Simulation summary

molybdenum (Im3̄m, no. 229), random substitution of molybdenum by bromine, 3.0 per 100 lattice sites / DFT (PBEsol) / typical distance from Br to the nearest Br: 5.26 Å / typical distance from Br to the nearest Mo: 2.67 Å / typical distance from Mo to the nearest Mo: 2.68 Å